DFT results

Calculations on the removal of one surface atom as AlCl3(g) on bare Al(100) following chlorine adsorption, 9.4 × 10¹⁴ cm⁻² Cl added (1.27 nm^2 surface supercell) with rev-vdW-DF2//r²SCAN+rVV10 (remark: not checked against measurements; a rebuilt layer, which a real surface needn't reach; an upper bound) yield a removal energy (at the easiest site found, with any ligands taken from the surface) of 1.12 eV.
With r²SCAN+rVV10, we obtain for the removal of one surface atom as Mo(g) on bare Mo(100) following chlorine adsorption, 7.6 × 10¹⁴ cm⁻² Cl added (0.79 nm^2 surface supercell) (remark: not checked against measurements; an upper bound; r2SCAN+rVV10's magnetism here may be an artefact) a removal energy (at the easiest site found, with any ligands taken from the surface) of 6.35 eV.